{"compound": "α-Ge3N4", "system": "mobile electrons", "method": "HSE06+SOC", "Seebeck coefficient at 900 K (doping 1e+18 per cm³) [μV/K]": -471, "Seebeck coefficient at 900 K (doping 1e+19 per cm³) [μV/K]": -276, "Seebeck coefficient at 900 K (doping 1e+20 per cm³) [μV/K]": -110}
{"compound": "α-Ga2O3", "space_group": "R-3c, no. 167", "system": "mobile electrons", "method": "r²SCAN+SOC", "Seebeck coefficient at 900 K (doping 1e+18 per cm³) [μV/K]": -461, "Seebeck coefficient at 900 K (doping 1e+19 per cm³) [μV/K]": -267, "Seebeck coefficient at 900 K (doping 1e+20 per cm³) [μV/K]": -103}